| Crystal | Symmetry | Method | Remark | Top optical phonon [cm-1] |
|---|---|---|---|---|
| Zn2SiO4-III | Pnma | r²SCAN | without LO-TO splitting | 1027 |